Calculated properties

transition-state theory on r²SCAN+rVV10 run on α-cristobalite SiO₂(101) at a single-silanol coverage of 4.9 groups/nm², etch step (*NH)(*O)2SiF + HF(g) + HF(g) → (*NH)(*O)SiF2 + *OH + HF(g) (HF breaking the Si-O back bond, with a second HF as the proton's relay; NH in place of one of the site's O neighbours), simulation cell of 1.63 nm² (remark: this method missed its lab check on barriers; a higher saddle may lie on the way) finished: log10 of the rate constant in s⁻¹ for reaction from the adsorbed state at 25 °C = -12.8, log10 of the rate constant in s⁻¹ for reaction from the adsorbed state at 250 °C = -2.3
RPBE//rev-vdW-DF2 run on elementary step SiH₂Cl₂* → SiH₂Cl* + Cl* on the Cl-precovered (8.7 per nm²) Si-terminated NiSi₂(111) surface, in-plane cell area 1.15 nm² (remark: the barrier may be too high, as the path starts above the reactants' lowest state; the surface itself rearranges; the layer rearranges into a higher form than its reference, and a lower one may exist) finished: transition-state level on the energy profile, with the gas-phase reactant as zero = 4.68 eV
HSE06 run on monoclinic ZrO₂, point defect Ba_Zr, charge -1, spin 1/2, about C1 symmetry, nucleus: Ba with 8 O at 2.39 to 3.28 Å, part of the defect, 4.45 Å from the atom with the most spin (remark: this charge is never the stable one; the isotropic part lacks core polarization) finished: principal ¹³⁷Ba hyperfine value (smallest in size) = 60.0 MHz, principal ¹³⁷Ba hyperfine value (middle in size) = 60.5 MHz, principal ¹³⁷Ba hyperfine value (largest in size) = 143 MHz
DD-PBE0 on HSE06 geometries run on α-Al₂O₃ (space group R3̄c, no. 167), point defect Ruᵢ, charge -1, spin 1/2, about C1 symmetry, nucleus: O with 3 Al at 1.86 to 2.01 Å and 1 Ru at 2.01 Å, 2.01 Å from the atom with the most spin (remark: this charge is never the stable one) finished: isotropic ¹⁷O hyperfine constant A_iso = -3.12 MHz, axial component of the ¹⁷O hyperfine tensor, (A∥ − A_iso)/2 = -5.89 MHz, atomic spin population (Voronoi partitioning) = 0.026 electrons
r2SCAN run on Si₄O₅N₂/Si(001), Si dangling bond (backed by three Si, a centre of the Pb family) with added O near the interface, 0.9 Å deep in Si, measured from interface 1 (remark: one site in one model; the site was built around H, so may be tight; a lower structure may be missing; the passivant also bonds to other atoms; its rebonding leaves an atom further out short of a bond; not checked against measurements) finished: energy required to remove the O atom to a free neutral atom at fixed defect charge 0 = 6.55 eV, energy required to remove the O atom to a free neutral atom at fixed defect charge -1 = 6.60 eV, dissociation energy to release a free O atom with the Fermi level at the VBM of Si (positive if bound) = 6.55 eV, binding energy Eb with respect to a free O atom (EF at Si mid-gap, Eb > 0 if bound) = 6.55 eV, binding energy relative to an isolated O atom with the Fermi level at the Si conduction band minimum (positive = bound) = 6.55 eV
HSE06 run on an O vacancy near the interface of Al2SiO5 on GaN(0001), 0.8 Å into the amorphous Al2SiO5 from interface 1, the Ga face, (0001), of GaN against Al2SiO5, at a site bonded to 2 Al + 1 Ga (remark: one site in one model) finished: net magnetic moment (spin only) in charge state 0 = 0.00 μB, shortest distance between neighboring atoms across the vacancy, Ga-Al, charge state 0 = 2.73 angstrom
r²SCAN+rVV10 run on Br-adsorbed W(110) (θ = 7.1 Br/nm², initially adsorbate-free surface), removal of one surface atom as W(g), surface area of 0.85 nm² per cell (remark: not checked against measurements; an upper bound) finished: E_removal (easiest site found, any ligands from the surface) = 9.30 eV
PBEsol ΔSCF on r²SCAN+rVV10 geometries run on adsorbate-free Ir (111) facet, O atom (bonded to 3 Ir of the surface) of the adsorbed product of the step OMe* → O* + CH3* (earlier: OMe is adsorbed alone), coverage 0.98 × 10¹⁴ cm⁻² (remark: the product may have lower forms) finished: O 1s binding energy (referenced to the Fermi level, calibrated to one measured line) = 530.48 eV
rev-vdW-DF2 run on reaction WO₂Cl₂* → WOCl₂* + O* on Si-terminated tetragonal WSi₂(112) precovered with 4.0 N(CH₃)₂ per nm², in-plane cell area 1.24 nm² (remark: this method missed its lab check on clean surfaces' barriers; the surface itself rearranges; the layer rearranges into a higher form than its reference, and a lower one may exist) finished: barrier height from the adsorbed reactant to the transition state = 0.95 eV, difference in gas-referenced transition-state energy between the covered and clean surfaces (covered − clean) = 1.31 eV
r2SCAN run on amorphous In-Ga-Zn oxide (In:Ga:Zn = 1:1:2), Zn atom (bonded to 3 O and 1 H; to 4 O without the defect; 1.68 Å from the defect) at an O vacancy holding two H (charge 0; as two H on metals; the missing O was bonded to 1 In, 1 Ga and 2 Zn; nearest metals In at 2.1 Å, Zn at 2.1 Å, Zn at 2.1 Å, Ga at 2.5 Å and Zn at 3.4 Å) (remark: not checked against measurements; a learned potential made the glass; with the core hole its sign may differ) finished: Zn 1s XPS binding energy shift (initial-state approximation) referenced to the mean of all Zn sites in the defect-free film = 0.39 eV, initial-state chemical shift of the Zn 1s XPS binding energy from the same atom's defect-free value = 0.30 eV
PBEsol run on OsAl (space group Pm-3m), randomly placed Os atoms on Al sites, 6.1 per 100 lattice sites, or 12% of the Al sites, begun with parallel moments (remark: some moments ended antiparallel, which may not be the lowest order; relaxed without spin) finished: mean absolute local magnetic moment = 0.02 μB, highest absolute value of the atom-resolved magnetic moments mi = 0.98 μB
TASK run on interstitial H atom near the interface of a GeO₂ layer on Ge(110), on the a-GeO₂ side, 5.6 Å from interface 2, bonds to O: 1 at charge +1, 1 at charge -1 (remark: one site in one model; shallow levels aren't counted; its rebonding leaves an atom further out short of a bond; the H stays a proton, with its electrons on the stack's own atoms) finished: equilibrium charge state at EF = E_VBM of Ge = 1 e, stable charge state at the Ge CBM = -1 e
LAK on r²SCAN geometries run on non-crystalline In-Ga oxide of metal composition In:Ga = 1:2, O atom (bonded to 1 In and 2 Ga; 1.99 Å from the defect) at interstitial H (charge -1; as a hydroxyl; nearest metals Ga at 2.5 Å, Ga at 2.6 Å, In at 2.7 Å, In at 3.2 Å and Ga at 3.2 Å) (remark: such values missed their lab check; a learned potential made the glass; metals trap two of the electrons, and in HSE06 such forms are almost never as stable as charge +1) finished: ¹⁷O quadrupolar coupling constant C_Q = -4.76 MHz
r²SCAN+rVV10 run on unsupported (001) nanosheet comprising 6 cationic layers of orthorhombic Pca21-ZrO₂, bulk polarization along c, 1×2 supercell (53 Å²) containing 1 Ba in place of Zr in the central layers and 1 O vacancy, with 2 OH⁻ bound to the positive termination and as many H⁺ to the negative (remark: not checked against measurements; sensitive to the arrangement of H; its sign can depend on which middle layer the dopants took) finished: ΔE_vac(doped) − ΔE_vac(undoped) with ΔE_vac taken as positive minus negative polar face = -0.32 eV
r2SCAN run on Ge diffusion along the (11-21)[1-100] symmetric tilt grain boundary in hcp Ru (remark: this method missed its lab check) finished: activation energy Q for diffusion parallel to [11̄00], incl. any defect formation = 3.09 eV, activation energy Q for diffusion parallel to [112̄6̄], incl. any defect formation = 3.15 eV, minimum activation energy over directions, referenced to bulk diffusion = -1.36 eV, minimum Qgb plus segregation energy, relative to lattice diffusion = -2.08 eV
rev-vdW-DF2 run on γ-TiAl(110), Al termination, with N in a subsurface interstitial site, indices of the four-atom cell, the most weakly bound atom of an adsorbed layer of 4.4 N atoms/nm² (3 per cell), with the others left on the surface, most stable site up to 2.15 Å deep (remark: this method missed its lab check on pure metals) finished: energy relative to adsorbed N = -1.12 eV
r²SCAN+rVV10 run on bare (111)-oriented Al, band of the Al-Cl stretch of Cl bonded to Al and Mo (3 modes per cell) at the reacting site after the step MoOCl4 → MoOCl3* + Cl*, in-plane cell area of 1.1 nm² (remark: not checked against measurements; the product may have lower forms) finished: IR band intensity per simulation cell (electric field along the surface normal) = 13 km/mol
PBE0-D3(BJ) on r²SCAN+rVV10 geometries run on amorphous Hf2Si2O5N2, reaction Si-O + NH3 → Si-NH2 + H-O of one molecule with one Si-O bond, at one 1.65 Å bond picked as typical, with the attacked Si bonded to 2 O and 2 N, and the leaving O to 1 Si and 2 Hf at angles of 85° and 133° to the bond (remark: barely checked against measurements; a learned potential made the glass; other bonds change too; probably about 0.2 eV too low, to judge by coupled cluster on molecules; the search is unsure in glasses with a metal; the highest of 2 saddles; includes the molecule's move from another atom, where it may react more easily; a higher saddle may lie on the way) finished: barrier height from the molecule's lowest-energy configuration adjacent to the bond = 1.83 eV
PBEsol run on clean β-Si₃N₄(0001) surface, band of the rock of CH3 bonded to N (mixed with the N-C stretch of CH2 bonded to C and N; N-C stretch of CH3 bonded to N; the 2nd highest in wavenumber of 3 such; 6 modes per cell) at the reacting site after the step Hf(NEtMe)4 → Hf(NEtMe)3* + NEtMe*, in-plane cell area of 1.5 nm² (remark: not checked against measurements; the product may have lower forms; rough, from few k-points) finished: in-plane IR intensity per cell (x + y) = 180 km/mol
HSE06 on r²SCAN geometries run on glassy Ga₂O₃, O atom (bonded to 3 Ga at 1.86 to 1.90 Å) (the 4th highest in coupling of 4 such), non-defective cell, melt-quench realization 7 (remark: such values missed their lab check; a learned potential made the glass) finished: ¹⁷O quadrupolar coupling constant C_Q = 5.52 MHz
PBEsol on r²SCAN geometries run on Si(100)-(2×1), with one H on each dimer atom, then modified (added HCl: 2.5 per nm²), recoil ejection of SiHCl from the surface, kick along the outward normal to the group SiHCl as a whole, which has 2 Si-Si bonds to the surface and whose Si lies 3.12 Å below the highest atom, 1.18 nm² cell at 0 K (remark: the same calculation in r2SCAN missed its lab check on differences between elements' cohesive energies) finished: unrelaxed binding energy of SiHCl (cost of removal as a neutral unit, all atoms fixed) = 4.51 eV
LAK on r²SCAN geometries run on amorphous oxide with a metal composition of In:Ga:Zn = 3:1:1, O atom (bonded to 2 In and 1 Zn; 3.82 Å from the defect) at an O vacancy (charge 0; the missing O was bonded to 3 In and 1 Zn; nearest metals In at 2.0 Å, In at 2.1 Å, Zn at 2.5 Å, In at 2.7 Å and Zn at 2.9 Å) (remark: such values missed their lab check; a learned potential made the glass; it may ionize in a larger cell) finished: ¹⁷O quadrupolar coupling constant C_Q = 5.57 MHz
PBE0-D3(BJ)//ωB97X-D3(BJ) run on prereaction complex for gas-phase formation of ScClF₂ and HCl from ScCl₂F and HF by protonolysis, S = 0 (remark: not checked against measurements) finished: enthalpy relative to the separated reactants at 298 K = -75.7 kJ/mol
r2SCAN run on HfC (space group Fm3̄m, no. 225), Cd diffusing by the vacancy mechanism, on the C sublattice, in a pair with one C vacancy finished: Bader atomic charge of cadmium in the transition-state configuration = -0.46 e, local magnetic moment on Cd in the transition state = 0 μB, V_rel (saddle point) = 23.1 Å3, d_min(Cd-C) at the TS = 2.29 angstrom, d_min(Cd-Hf) at the TS = 2.57 angstrom
r²SCAN+rVV10 run on perovskite CaTiO3 with 2 Ba for Ca and 2 Zr for Ti in 8 formula units, one quasi-random cell, stress-free, space group Cc (remark: not checked against measurements) finished: average length of the bonds to zirconium = 2.075 angstrom, minimum bond length around Zr = 2.023 angstrom, effective co-ordination number of zirconium = 5.9, largest Zr displacement magnitude u_max from ideal positions = 0.12 angstrom, largest O displacement magnitude u_max from ideal positions = 0.57 angstrom
HISS run on an O vacancy near the interface of amorphous HfO2 on amorphous In2O3, 3.7 Å into the amorphous In2O3 from interface 1, at a site bonded to 3 In (remark: one site in one model; a metastable level in HSE06; the glass itself may hold the carrier; the same calculation in HSE06 missed its lab check) finished: trap energy ET − EV for the +1/0 transition, with respect to the a-In₂O₃ valence band = 2.29 eV
PBEsol on HSE06 geometries run on HfO₂ (space group Pca2₁, no. 29), Ti_Hf-V_O, charge -2, spin 1, on the O site with 4 Hf at a mean 2.18 Å, about C1 symmetry, nucleus: O with 3 Hf at 2.02 to 2.15 Å, 3.5 Å from the atom with the most spin (remark: the electron may be partly the host's own) finished: isotropic ¹⁷O hyperfine constant A_iso = -3.88 MHz, axial component of the ¹⁷O hyperfine tensor, (A∥ − A_iso)/2 = -1.12 MHz, ¹⁷O NQCC = 1.41 MHz, atomic spin population (Voronoi partitioning) = 0.028 electrons
r2SCAN run on Ni₃Al (space group Pm3̄m, no. 221), one S atom captured by the Ni monovacancy, S coordinated by 8 Ni and 4 Al (remark: run without spin, though r2SCAN would give the crystal moments; rough, from a coarse k-mesh) finished: Ω_rel = 2.2 Å3
optB88-vdW on rev-vdW-DF2 geometries run on Ag(111) (clean surface), ordered monolayer of the thiol C12H23F3S (R-SH → RS* + ½ H2, R = 12,12,12-trifluorododecyl) (remark: this kind of calculation missed its lab check; without the metal adatoms that real thiolates bind) finished: most stable coverage by energy per molecule (among 3.47, 3.97 and 4.63) = 3.47 molecules/nm²
r2SCAN run on crystalline InGaZnO₄ (R3m) containing 4.9×10²⁰ cm⁻³ of substitutional Sb on 4% of the In positions, ordered uncharged dopants in a crystal with separate gallium and zinc layers, r2SCAN-optimized lattice of the undoped material, spin-orbit effects ignored (remark: not checked against measurements) finished: ΔE_VBM (doped minus undoped, host cores aligned) = -0.004 eV, spectral weight PKm(k) of the valence band edge state = 100 %, Sb-projected weight of the valence-band edge = 0.0 %
RPBE//rev-vdW-DF2 run on the reaction CH3* → CH2* + H* on Rh(100) (remark: not checked against measurements) finished: surface reaction energy ΔE, each adsorbate in its own cell = -0.04 eV
HSE06 run on HfZrO4 (space group Pc), Mg on Hf's site next to a vacancy of O, on the O site with 2 Hf + 1 Zr neighbours at a mean 2.11 Å, net spin 0 μB at charge 0 and 1 μB at charge -1 (remark: such energies were too low in their lab check) finished: Eem for electron capture at q = 0 (vertical, if radiative) = 0.11 eV, vertical photoionisation energy for electron release from charge state -1 = 2.34 eV